## KCrS2 [R-3m, rhombohedral]
PBE results
ρ_calc: 3.12 g cm⁻³
cohesive energy: 3.73 eV atom⁻¹

## PdSn3 [Cmce, orthorhombic]
r2SCAN results
shear elastic modulus: 30 GPa
elastic modulus: 79 GPa